Calculated properties

Q: What does r²SCAN+D3(BJ)-ATM give for LaAuZnSb2 in P3m1?
A: The volume is 27.5 Å³ per atom.

Q: What does OFR2 give for CdZnTe2 in Pmc21?
A: The volume is 30.9 Å³ per atom.